Computed values

the Σ11 (995)/(-3 -3 13)[1-10] asymmetric tilt grain boundary in fcc Cu was studied in PBEsol (remark: the same calculation in r2SCAN missed its lab check; may depend on the cell's size), where its σ$_{GB}$ (grain boundary energy) equals 0.712 J/m².